We ran DFT-r2SCAN on Re₃C (P6̄m2) and found that its DOS within ~0.4 eV of E_F is 0.393 states/eV per atom and its frequency of the highest optical mode at Γ in the computed cell is 679.4 cm^-1.